Simulation summary

We ran r2SCAN on Cu(Ga) in zinc-blende gallium monoarsenide (No. 216) (charge -2) and found that its separation between the copper atom and each of its 4 nearest arsenic atoms is 2.35 angstrom and its Cu–As bond-stretching force constant (4 nearest As neighbours) is 4.5 eV/Å².
We ran transition-state theory on optB88-vdW//r2SCAN+rVV10 on the reaction RuCp2 → C10H9Ru* + H* (by C-H scission; RuCp2 = bis(cyclopentadienyl)ruthenium) on bare Pt(111) (1.07 nm² cell, gas at 10 Pa) (remark: r2SCAN+rVV10 missed its lab check on sticking probabilities; a higher saddle may lie on the way; its electronic state is in doubt; with estimated vibrations) and found that its decadic logarithm of the reverse reaction rate constant, k in s⁻¹, at 250 °C is 8.4 and its log10 of the reaction probability per surface collision at 250 °C is 0.0.
We ran PBE0-D3(BJ)//ωB97X-D3(BJ) on the electron-attachment-induced cleavage of vapor-phase IrCl3Br into neutral IrCl3 and the atomic bromine anion (remark: not checked against measurements; a ground state's spin is unsure) and found that its Eth (thermochemical, 0 K) is -1.38 eV.
When cluster of 5 Ru atoms on Co(0001) (lowest form found, unreacted with the surface) is calculated with RPBE (remark: the same calculation in r2SCAN+rVV10 missed its lab check), the −E_form per atom of the adsorbed cluster, relative to isolated adatoms (positive = stable) is 0.57 eV, the detachment energy of one atom to an isolated adatom is 0.61 eV, the energy per metal atom referenced to the bulk phase of the metal is 1.22 eV, the binding energy per atom relative to free atoms (positive = bound) is 4.75 eV and the reaction energy for dissociation into adsorbed fragments of 3 and 2 atoms is 1.48 eV.